Calculated properties

Task: estimate the DFT-PBEsol result for a neutral Hf-on-Zr antisite in HfZrN2 (P4/nmm) (32-atom cell).
Answer: electronic DOS in a window of about ±0.4 eV centered on the Fermi energy 0.311 states/eV per atom

Task: estimate the optB88-vdW result for HfWN2 (Pmm2).
Answer: electronic DOS in a window of about ±0.4 eV centered on the Fermi energy 0.069 states/eV per atom

Task: estimate the DFT-PBEsol result for RuCo₃Si₄ (R3) (remark: doubtful).
Answer: electronic DOS in a window of about ±0.4 eV centered on the Fermi energy 0.514 states/eV per atom and degree of spin polarisation around EF -23.18 %

Task: estimate the DFT-PBEsol result for Ti on the Nb site (Ti_Nb) in Ta₂NbN₃ (P6̄) (25% Ti).
Answer: electronic DOS in a window of about ±0.4 eV centered on the Fermi energy 0.096 states/eV per atom

Task: estimate the DFT-PBEsol result for Nb substituting for Zr (site 1 of 3) in Zr5TiN6 (Pmmm) (1 in 10).
Answer: electronic DOS in a window of about ±0.4 eV centered on the Fermi energy 0.358 states/eV per atom

Task: estimate the DFT-PBEsol result for a neutral Ta vacancy in TaWC (P3m1) (27-atom cell).
Answer: electronic DOS in a window of about ±0.4 eV centered on the Fermi energy 0.431 states/eV per atom

Q: What does DFT-PBEsol give for F on the C site (F_C) in HfWC (P3m1) (1 in 9)?
A: The electronic DOS in a window of about ±0.4 eV centered on the Fermi energy is 0.475 states/eV per atom.

Q: What does r2SCAN+SOC give for Td-WTe₂?
A: The electronic DOS in a window of about ±0.4 eV centered on the Fermi energy is 0.248 states/eV per atom.

Task: estimate the PBE+D3(BJ) result for a neutral S monovacancy (V_S) in ZrTiS₂Se₂ (P3̄m1) (24-atom cell).
Answer: electronic DOS in a window of about ±0.4 eV centered on the Fermi energy 0.402 states/eV per atom

Task: estimate the DFT-PBE result for I substituting for Se (next to 2 Ti and 1 Zr) in a sheet of ZrTiSe2Te2 (25% I).
Answer: electronic DOS in a window of about ±0.4 eV centered on the Fermi energy 0.460 states/eV per atom

Q: What does DFT-PBE give for Bi on the Hf site (Bi_Hf) (5-fold site) in Hf₄N₃ (I4/mmm) (12.5% Bi)?
A: The electronic DOS in a window of about ±0.4 eV centered on the Fermi energy is 0.476 states/eV per atom.

Task: estimate the DFT-r2SCAN result for Si₅C₄Ge (Cm).
Answer: electronic DOS in a window of about ±0.4 eV centered on the Fermi energy 0.076 states/eV per atom

Task: estimate the DFT-PBE result for a neutral Au monovacancy (V_Au) (6-fold site) in Au₂S₃I (R3̄m) (24-atom cell) (remark: doubtful).
Answer: electronic DOS in a window of about ±0.4 eV centered on the Fermi energy 0.289 states/eV per atom

Q: What does DFT-r2SCAN give for MoReS₄ (C2/m)?
A: The electronic DOS in a window of about ±0.4 eV centered on the Fermi energy is 0.394 states/eV per atom.

Task: estimate the DFT-r2SCAN result for a neutral Nb monovacancy (V_Nb) (site 3 of 3) in TaNb₂C₃ (P2/m) (24-atom cell).
Answer: electronic DOS in a window of about ±0.4 eV centered on the Fermi energy 0.294 states/eV per atom

Task: estimate the DFT-PBEsol result for CsHfBr3 (P63/mmc).
Answer: electronic DOS in a window of about ±0.4 eV centered on the Fermi energy 0.450 states/eV per atom

Q: What does LDA (VWN) give for 3R-CaSi2 (R-3m) (under -1.2% of biaxial strain in the (0001) plane) (remark: doubtful)?
A: The electronic DOS in a window of about ±0.4 eV centered on the Fermi energy is 0.230 states/eV per atom.

Q: What does DFT-PBEsol give for RhPtCo3Al10 (Pm)?
A: The electronic DOS in a window of about ±0.4 eV centered on the Fermi energy is 0.420 states/eV per atom.

Q: What does DFT-PBEsol give for Ta on the Zr site (Ta_Zr) (site 1 of 2) in Hf₂Zr₃CN₄ (R3̄m) (11.1% Ta)?
A: The electronic DOS in a window of about ±0.4 eV centered on the Fermi energy is 0.302 states/eV per atom.

Task: estimate the vdW-DF result for ZrWSi (P31m).
Answer: electronic DOS in a window of about ±0.4 eV centered on the Fermi energy 0.817 states/eV per atom

Q: What does WC give for TiHfSe₄ (P3̄m1)?
A: The electronic DOS in a window of about ±0.4 eV centered on the Fermi energy is 0.232 states/eV per atom.

Task: estimate the DFT-PBEsol result for Si₂CGe (R3m) (remark: doubtful).
Answer: electronic DOS in a window of about ±0.4 eV centered on the Fermi energy 0.254 states/eV per atom

Task: estimate the DFT-PBE result for a neutral Ta vacancy in Ta (Im-3m) (32-atom cell).
Answer: electronic DOS in a window of about ±0.4 eV centered on the Fermi energy 1.220 states/eV per atom

Task: estimate the optB88-vdW result for Ag on the Au site (Ag_Au) (next to 2 Cu and 6 Sn) in Au₂CuSn₃ (P3̄m1) (8.33% Ag).
Answer: electronic DOS in a window of about ±0.4 eV centered on the Fermi energy 0.326 states/eV per atom

Task: estimate the PW91 result for Zr₃NbO₈ (Pmm2) (remark: doubtful).
Answer: electronic DOS in a window of about ±0.4 eV centered on the Fermi energy 0.298 states/eV per atom

Task: estimate the PBE+D3(BJ) result for a neutral W vacancy (site 2 of 2) in W2MoReS8 (Pmm2) (24-atom cell) (remark: doubtful: the cells may differ in a second way, such as a distortion that only some of them made, so their differences needn't come from the stated change).
Answer: electronic DOS in a window of about ±0.4 eV centered on the Fermi energy 0.504 states/eV per atom

Q: What does vdW-DF-C09 give for ZnFe₁₅ (Pm3̄m)?
A: The electronic DOS in a window of about ±0.4 eV centered on the Fermi energy is 0.993 states/eV per atom, the degree of spin polarisation around EF is 6.23 % and the highest spin magnetic moment among all atomic sites is 2.313 μB.

Task: estimate the PBE+D3(BJ) result for As substituting for Se in VSe2 (P-3m1) (1 in 18).
Answer: electronic DOS in a window of about ±0.4 eV centered on the Fermi energy 0.649 states/eV per atom, degree of spin polarisation around EF 3.76 % and highest spin magnetic moment among all atomic sites 0.590 μB

Task: estimate the r2SCAN+SOC result for RuCuAl₄ (P4/nmm).
Answer: electronic DOS in a window of about ±0.4 eV centered on the Fermi energy 0.400 states/eV per atom

Q: What does r2SCAN+rVV10 give for neutral Ta on the Zr site (Ta_Zr) in ZrTa₂C₃ (P3̄m1) (24-atom cell)?
A: The electronic DOS in a window of about ±0.4 eV centered on the Fermi energy is 0.293 states/eV per atom.

Task: estimate the DFT-PBEsol result for a neutral Ru monovacancy (V_Ru) in NbRuCuAl (Pmmm) (32-atom cell).
Answer: electronic DOS in a window of about ±0.4 eV centered on the Fermi energy 0.600 states/eV per atom

Q: What does DFT-r2SCAN give for Ni2AlSb (Pmn21)?
A: The electronic DOS in a window of about ±0.4 eV centered on the Fermi energy is 0.323 states/eV per atom.